Calculated properties

[LAK on r2SCAN geometries] amorphous oxide with a metal composition of In:Ga:Zn = 3:2:1, In atom (bonded to 6 O; 3.98 Å from the defect) at an O vacancy holding one H (charge +1; as H on metal; the missing O was bonded to 1 In, 1 Ga and 2 Zn; nearest metals Ga at 1.9 Å, Zn at 2.3 Å, In at 2.5 Å, Zn at 2.6 Å and Ga at 3.2 Å) (remark: such values missed their lab check, which had only other elements; a learned potential made the glass; includes a lasting rearrangement of the glass; the sign means little, as η is near 1): ¹¹⁵In quadrupole coupling C_Q (eQV_zz/h) = 167 MHz